compound	symmetry	theory	heat of formation [eV per atom]
SrNbWO<sub>6</sub>	P2<sub>1</sub>/c	DFT-r2SCAN	-2.83
Tl<sub>8</sub>PbInTe<sub>6</sub>	I4/m	r²SCAN+rVV10	-0.37
Ca2MoCu	Pmma	DFT-r2SCAN	0.33
Mg<sub>3</sub>SiPN<sub>5</sub>	P2<sub>1</sub>	r²SCAN+rVV10	-1.26
TiReO4	C2/m	DFT-r2SCAN	-2.44
SrSb<sub>2</sub>Te<sub>4</sub>	P3<sub>1</sub>21	r²SCAN+rVV10	-0.62
RuSnSi<sub>2</sub>As<sub>5</sub>	Pca2<sub>1</sub>	r²SCAN+rVV10	-0.14
C15 TaV<sub>2</sub>	-	DFT-r2SCAN	-0.12
Zn2MoSiN4	Pc	DFT-r2SCAN	-0.65
Mg2Be3CN2	P63/mmc	DFT-r2SCAN	-0.71
BaV<sub>3</sub>Rh<sub>5</sub>	P-1	DFT-r2SCAN	-0.32
ZrZn<sub>11</sub>	Pm-3m	DFT-r2SCAN	-0.17
TlAuSe	Pnma	optB86b-vdW	-0.22
BaPdAl2O5	I212121	DFT-r2SCAN	-2.57
Sr<sub>2</sub>CuO<sub>3</sub>	Immm	DFT-r2SCAN	-2.32
MoSn<sub>3</sub>As<sub>6</sub>	P2<sub>1</sub>	r²SCAN+rVV10	-0.08